Calculated properties

According to r2SCAN+rVV10//rev-vdW-DF2, the reaction SiBrI2* → SiBrI* + I* on Si-terminated Mo5Si3(110) (remark: not checked against measurements) has a ΔE_rxn (species adsorbed separately) of -1.17 eV.

According to r2SCAN+rVV10//rev-vdW-DF2, the dissociation of adsorbed Al(CH2CHCH2)(C2H5) into adsorbed Al(CH2CHCH2) and C2H5 on the Al-terminated NiAl(100) surface (remark: this method puts whole depositions too far uphill) has a ΔE_rxn (species adsorbed separately) of -0.18 eV.

According to r2SCAN+rVV10, the reaction O-Pd(acac)* + N2H4 → O-Pd(NHNH2)* + Hacac (co-reactant's ligand exchange; following O-H* + Pd(acac)2 → O-Pd(acac)* + Hacac; the grafted Pd is bonded to one O and one OH of the surface) on OH-terminated α-cristobalite SiO2(101) with 4.9 OH nm⁻² as single silanols (in-plane supercell area of 1.63 nm²) (remark: not checked against measurements) has an energy of reaction ΔEr (reactants and products both separated) of 0.96 eV, a ΔE_rxn (separated reactants → separated products, best site found) of 0.29 eV, a relative energy of the adsorbed product state before desorption (separated reactants = 0) of -0.19 eV and a desorption energy of the gas-phase product of 1.15 eV.

At the optB88-vdW//rev-vdW-DF2 level, CHCCHC* → CCHCC* + H* on Ir(100) (remark: not checked against measurements) shows a ΔE_rxn (species adsorbed separately) of 0.39 eV.

According to RPBE//rev-vdW-DF2, bond scission in SiICH3* to give CH3* and SiI* on ZrSi2(021) with Si termination (axis convention c < a < b) (remark: not checked against measurements) has a ΔE_rxn (species adsorbed separately) of -0.55 eV.

At the optB88-vdW//rev-vdW-DF2 level, the reaction CCHCHCHC* → CHCHCHC* + C* on Rh(100) (remark: not checked against measurements) shows a ΔE_rxn (species adsorbed separately) of -0.25 eV.

According to optB88-vdW//rev-vdW-DF2, the reaction Ta(NH3)Cp2* → Ta(NH3)(Cp)* + (Cp)* on N-terminated ε-TaN(10-11) (remark: this method puts whole depositions too far uphill) has a ΔE_rxn (species adsorbed separately) of -0.77 eV.

At the r2SCAN+rVV10//rev-vdW-DF2 level, Al(CH3)3Cl* → Al(CH3)3* + Cl* on Al/Cu-terminated θ-CuAl2(101) (remark: this method puts whole depositions too far uphill) shows a ΔE_rxn (species adsorbed separately) of -0.49 eV.

At the HSE06-D3(BJ)//r2SCAN+rVV10 level, the ligand transfer O* + NbF5 → O-NbF4* + F*, which hands F to a top In atom (originally bonded to 5 O) on pristine bixbyite In2O3(111) surface (surface area of 1.78 nm² per cell) (remark: not checked against measurements; a halogen has also taken the site of a surface O; includes a rearrangement of the surface) shows an energy of the product relative to the separated reactants of -2.13 eV.

According to optB88-vdW//rev-vdW-DF2, the reaction Al(CH3)(Cp)* → Al(Cp)* + CH3* on Al/Cu-terminated η2-CuAl(001) (axes b < c < a) (remark: this method puts whole depositions too far uphill) has a ΔE_rxn (species adsorbed separately) of 0.04 eV.

According to r2SCAN+rVV10, the etch step (*GeF)(*Si)2SiF + F2(g) → (*GeF)(*Si)SiF2 + *SiF (F2 breaking the Si-Si back bond) on Si0.5Ge0.5(100)-(2×1):F (one F per dimer atom) (target Si bound before the step to F at 1.59 Å, Ge at 2.47 Å and two Si neighbours at 2.35 and 2.35 Å, 2.35 Å bond severed, in-plane cell area 1.22 nm²) (remark: not checked against measurements; one random arrangement of the alloy) has an energy change on forming the product from the separated reactants of -7.37 eV.

According to r2SCAN+rVV10, the reaction Al-N + H2 → Al-H + H-N of one molecule with one Al-N bond in Al3O3N in the amorphous state (Al–N 1.97 Å, one bond taken as typical, target Al linked to 3 O and 2 N, outgoing N linked to 4 Al at 88°/98°/124° to the bond) (remark: this method missed its lab check on reaction energies; a learned potential made the glass; other bonds change too; the search is unsure in glasses with a metal) has an E(product) − E(empty glass) − E(free molecule) of 2.10 eV.